Computed values

r²SCAN+rVV10 run on freestanding (101)-oriented nonpolar Pbcn ZrO2 thin film with a thickness of 8 cation layers, hkl relative to a 5.0 Å × 5.6 Å × 5.2 Å cell, unpassivated (remark: not checked against measurements; the Pbcn crystal isn't quite a minimum; the film left that phase as it relaxed, and what it became depends on the search) finished: avg. cation Bader charge, cation layer no. 1 from surface, avg. of both faces = 2.63 e, avg. cation Bader charge, cation layer no. 2 from surface, avg. of both faces = 2.64 e, avg. cation Bader charge, cation layer no. 3 from surface, avg. of both faces = 2.66 e, avg. cation Bader charge, cation layer no. 4 from surface, avg. of both faces = 2.66 e